compound	symmetry	functional	result	experiment
K2SiGeH6	Pm	MACE-MPA-0+D3(BJ) (machine-learned potential)	polycrystalline shear modulus in the Voigt-Reuss-Hill approximation 8.59 GPa; Hill-averaged Young's modulus 21.70 GPa; isotropic Poisson ratio (VRH) 0.263; longitudinal sound velocity v_l (polycrystalline) 3.742 km s⁻¹; polycrystalline transverse sound velocity 2.121 km s⁻¹; Debye temperature (elastic) 278.1 K	-
Rh2Sn3Pb	Fmm2	PET-OMat-S (machine-learned potential)	polycrystalline shear modulus in the Voigt-Reuss-Hill approximation 39.81 GPa; Hill-averaged Young's modulus 105.3 GPa; isotropic Poisson ratio (VRH) 0.322; longitudinal sound velocity v_l (polycrystalline) 3.856 km s⁻¹; polycrystalline transverse sound velocity 1.976 km s⁻¹; Debye temperature (elastic) 239.3 K	-
La₂AsSe	R-3m	PET-OMAD-S (machine-learned potential)	polycrystalline shear modulus in the Voigt-Reuss-Hill approximation 18.52 GPa; Hill-averaged Young's modulus 51.28 GPa; elastic modulus C11 102.2 GPa; elastic modulus C12 51.84 GPa; elastic modulus C13 70.43 GPa; elastic modulus C33 77.16 GPa	-
AgZrPO₅	C2/c	SevenNet-l3i5 (machine-learned potential)	polycrystalline shear modulus in the Voigt-Reuss-Hill approximation 37.45 GPa; Hill-averaged Young's modulus 98.52 GPa; isotropic Poisson ratio (VRH) 0.315; longitudinal sound velocity v_l (polycrystalline) 5.466 km s⁻¹; polycrystalline transverse sound velocity 2.839 km s⁻¹; Debye temperature (elastic) 393.9 K	-
LaCuZnAl₂	I-4m2	PET-MAD-S 1.6 (machine-learned potential)	polycrystalline shear modulus in the Voigt-Reuss-Hill approximation 22.74 GPa; Hill-averaged Young's modulus 62.58 GPa; elastic modulus C11 149.2 GPa; elastic modulus C12 29.32 GPa; elastic modulus C13 70.37 GPa; elastic modulus C33 119.7 GPa	-
PtAuZn	I4mm	PET-OMat-S (machine-learned potential)	polycrystalline shear modulus in the Voigt-Reuss-Hill approximation 36.60 GPa; Hill-averaged Young's modulus 101.5 GPa; elastic modulus C11 207.2 GPa; elastic modulus C12 112.2 GPa; elastic modulus C13 138.2 GPa; elastic modulus C33 162.3 GPa	-
Rb₂SiP₂	Ibam	MACE-MPA-0 (machine-learned potential)	polycrystalline shear modulus in the Voigt-Reuss-Hill approximation 12.33 GPa; Hill-averaged Young's modulus 32.81 GPa; isotropic Poisson ratio (VRH) 0.330; longitudinal sound velocity v_l (polycrystalline) 4.060 km s⁻¹; polycrystalline transverse sound velocity 2.044 km s⁻¹; Debye temperature (elastic) 221.2 K	-
LiMoOsGa	F-43m	PET-MAD-S 1.6 (machine-learned potential)	polycrystalline shear modulus in the Voigt-Reuss-Hill approximation 74.07 GPa; Hill-averaged Young's modulus 196.0 GPa; elastic modulus C11 236.8 GPa; elastic modulus C12 158.9 GPa; elastic modulus C44 113.7 GPa; isotropic Poisson ratio (VRH) 0.323	-
KCdP	P-6m2	DFT (PBEsol)	polycrystalline shear modulus in the Voigt-Reuss-Hill approximation 19.46 GPa; Hill-averaged Young's modulus 48.84 GPa; elastic modulus C11 99.92 GPa; elastic modulus C12 41.87 GPa; elastic modulus C13 6.58 GPa	-
RbK₄AuSb₂	R-3m	SevenNet-0+D3(BJ) (machine-learned potential)	polycrystalline shear modulus in the Voigt-Reuss-Hill approximation 6.31 GPa; Hill-averaged Young's modulus 16.64 GPa; elastic modulus C11 28.43 GPa; elastic modulus C12 12.21 GPa; elastic modulus C13 8.57 GPa; elastic modulus C33 23.58 GPa	-
In₄GaAs₃Sb₂	R3m	DFT (PBEsol)	polycrystalline shear modulus in the Voigt-Reuss-Hill approximation 22.78 GPa; Hill-averaged Young's modulus 59.34 GPa; elastic modulus C11 81.64 GPa; elastic modulus C12 36.43 GPa; elastic modulus C13 29.75 GPa; elastic modulus C33 96.22 GPa	-
WMoC	P-3m1	PET-MAD-S 1.6 (machine-learned potential)	polycrystalline shear modulus in the Voigt-Reuss-Hill approximation 120.0 GPa; Hill-averaged Young's modulus 315.6 GPa; elastic modulus C11 452.7 GPa; elastic modulus C12 188.7 GPa; elastic modulus C13 205.4 GPa; elastic modulus C33 457.7 GPa	-
Y2ZrNiCu2Al3	Amm2	SevenNet-l3i5 (machine-learned potential)	polycrystalline shear modulus in the Voigt-Reuss-Hill approximation 28.08 GPa; Hill-averaged Young's modulus 76.25 GPa; isotropic Poisson ratio (VRH) 0.358; longitudinal sound velocity v_l (polycrystalline) 4.801 km s⁻¹; polycrystalline transverse sound velocity 2.261 km s⁻¹; Debye temperature (elastic) 289.1 K	-
monoclinic aluminum niobate	C2/m	PET-OMAD-S (machine-learned potential)	polycrystalline shear modulus in the Voigt-Reuss-Hill approximation 76.78 GPa; Hill-averaged Young's modulus 201.5 GPa; isotropic Poisson ratio (VRH) 0.312; longitudinal sound velocity v_l (polycrystalline) 8.064 km s⁻¹; polycrystalline transverse sound velocity 4.215 km s⁻¹; Debye temperature (elastic) 617.0 K	-
Li₄Sr₃SnSiN₆	Cm	DFT (PBEsol)	polycrystalline shear modulus in the Voigt-Reuss-Hill approximation 46.29 GPa; Hill-averaged Young's modulus 117.0 GPa; isotropic Poisson ratio (VRH) 0.264; longitudinal sound velocity v_l (polycrystalline) 5.743 km s⁻¹; polycrystalline transverse sound velocity 3.252 km s⁻¹	-
CdHg₃Te₂Se₂	C2	DFT (PBEsol)	polycrystalline shear modulus in the Voigt-Reuss-Hill approximation 14.26 GPa; Hill-averaged Young's modulus 38.79 GPa; highest zone-center phonon frequency of the computed cell 178.6 cm-1; mixing enthalpy with respect to I-42m CdHg₃Se₄ and I-42m CdHg₃Te₄ 5.353 meV atom⁻¹; isotropic Poisson ratio (VRH) 0.360; longitudinal sound velocity v_l (polycrystalline) 2.959 km s⁻¹	-
Ba2CuO2I	R-3m	PET-OMAD-S (machine-learned potential)	polycrystalline shear modulus in the Voigt-Reuss-Hill approximation 13.10 GPa; Hill-averaged Young's modulus 35.50 GPa; elastic modulus C11 65.34 GPa; elastic modulus C12 35.32 GPa; elastic modulus C13 26.47 GPa; elastic modulus C33 60.53 GPa	-
FrK₃Cl₄	Cmmm	DFT (PBEsol)	polycrystalline shear modulus in the Voigt-Reuss-Hill approximation 8.42 GPa; Hill-averaged Young's modulus 21.64 GPa; isotropic Poisson ratio (VRH) 0.285; longitudinal sound velocity v_l (polycrystalline) 3.079 km s⁻¹; polycrystalline transverse sound velocity 1.689 km s⁻¹	-
LuSc₂InN	P4/mmm	PET-MAD-S 1.6 (machine-learned potential)	polycrystalline shear modulus in the Voigt-Reuss-Hill approximation 67.88 GPa; Hill-averaged Young's modulus 164.5 GPa; elastic modulus C11 167.8 GPa; elastic modulus C12 66.30 GPa; elastic modulus C13 52.05 GPa; elastic modulus C33 179.1 GPa	-
CuMg₂AlS₄	I-4	DFT (PBEsol)	polycrystalline shear modulus in the Voigt-Reuss-Hill approximation 24.44 GPa; Hill-averaged Young's modulus 65.83 GPa; elastic modulus C11 92.50 GPa; elastic modulus C12 61.64 GPa; elastic modulus C13 62.03 GPa	-
Ag₂MnSnSe₄	I-42m	SevenNet-l3i5 (machine-learned potential)	polycrystalline shear modulus in the Voigt-Reuss-Hill approximation 10.68 GPa; Hill-averaged Young's modulus 29.63 GPa; elastic modulus C11 49.01 GPa; elastic modulus C12 39.82 GPa; elastic modulus C13 40.45 GPa; elastic modulus C33 59.81 GPa	-
W2MnCo3Ga2	I4mm	MACE-MPA-0 (machine-learned potential)	polycrystalline shear modulus in the Voigt-Reuss-Hill approximation 85.70 GPa; Hill-averaged Young's modulus 224.5 GPa; highest zone-center phonon frequency of the computed cell 231.0 cm-1; isotropic Poisson ratio (VRH) 0.310; longitudinal sound velocity v_l (polycrystalline) 5.050 km s⁻¹; polycrystalline transverse sound velocity 2.651 km s⁻¹	-
RhNiCu₂	Pmm2	PET-OMat-S (machine-learned potential)	polycrystalline shear modulus in the Voigt-Reuss-Hill approximation 66.22 GPa; Hill-averaged Young's modulus 176.2 GPa; isotropic Poisson ratio (VRH) 0.331; longitudinal sound velocity v_l (polycrystalline) 5.171 km s⁻¹; polycrystalline transverse sound velocity 2.601 km s⁻¹; Debye temperature (elastic) 376.8 K	-
MgNi₂AuN	P4/mmm	PET-OMat-S (machine-learned potential)	polycrystalline shear modulus in the Voigt-Reuss-Hill approximation 52.32 GPa; Hill-averaged Young's modulus 140.3 GPa; elastic modulus C11 240.2 GPa; elastic modulus C12 147.7 GPa; elastic modulus C13 83.16 GPa; elastic modulus C33 226.3 GPa	-
Hf₂SnS₃Se₃	R3	DFT-LDA	polycrystalline shear modulus in the Voigt-Reuss-Hill approximation 22.37 GPa; Hill-averaged Young's modulus 56.81 GPa; elastic modulus C11 116.4 GPa; elastic modulus C12 40.78 GPa; elastic modulus C13 18.47 GPa; elastic modulus C33 40.66 GPa	-
Li₄OCl₂	I4/mmm	SevenNet-0 (machine-learned potential)	polycrystalline shear modulus in the Voigt-Reuss-Hill approximation 20.67 GPa; Hill-averaged Young's modulus 52.88 GPa; elastic modulus C11 65.72 GPa; elastic modulus C12 19.26 GPa; elastic modulus C13 29.13 GPa; elastic modulus C33 76.03 GPa	-
Ti2WB6	R-3m	PET-OMat-S (machine-learned potential)	polycrystalline shear modulus in the Voigt-Reuss-Hill approximation 223.8 GPa; Hill-averaged Young's modulus 523.9 GPa; elastic modulus C11 601.9 GPa; elastic modulus C12 91.20 GPa; elastic modulus C13 142.5 GPa; elastic modulus C33 438.7 GPa	-
BaMgTiSe₄	P4/nbm	SevenNet-0 (machine-learned potential)	polycrystalline shear modulus in the Voigt-Reuss-Hill approximation 8.95 GPa; Hill-averaged Young's modulus 23.38 GPa; elastic modulus C11 31.74 GPa; elastic modulus C12 12.12 GPa; elastic modulus C13 11.14 GPa; elastic modulus C33 51.74 GPa	-
Li₄Ta₃NbO₁₂	Im-3m	DFT (PBEsol)	polycrystalline shear modulus in the Voigt-Reuss-Hill approximation 106.4 GPa; Hill-averaged Young's modulus 272.1 GPa; elastic modulus C11 468.5 GPa; elastic modulus C12 73.90 GPa; elastic modulus C44 68.49 GPa	-
ordered Cd₀.₂Hg₀.₈Te	Imm2	PET-OMat-S (machine-learned potential)	polycrystalline shear modulus in the Voigt-Reuss-Hill approximation 15.39 GPa; Hill-averaged Young's modulus 40.09 GPa; isotropic Poisson ratio (VRH) 0.302; longitudinal sound velocity v_l (polycrystalline) 2.789 km s⁻¹; polycrystalline transverse sound velocity 1.485 km s⁻¹; Debye temperature (elastic) 148.3 K	Cd0.2Hg0.8Te (alloy, F-43m): Young's modulus = 48.1 GPa (single crystal, (111) face, Bridgman-grown)
VGeSi	I4mm	PET-OMAD-S (machine-learned potential)	polycrystalline shear modulus in the Voigt-Reuss-Hill approximation 114.8 GPa; Hill-averaged Young's modulus 277.3 GPa; elastic modulus C11 239.8 GPa; elastic modulus C12 143.4 GPa; elastic modulus C13 81.41 GPa; elastic modulus C33 332.3 GPa	-
Sc₄N₂O₃	C2/m	DFT (PBEsol)	polycrystalline shear modulus in the Voigt-Reuss-Hill approximation 81.67 GPa; Hill-averaged Young's modulus 208.1 GPa; isotropic Poisson ratio (VRH) 0.274; longitudinal sound velocity v_l (polycrystalline) 8.233 km s⁻¹; polycrystalline transverse sound velocity 4.591 km s⁻¹	-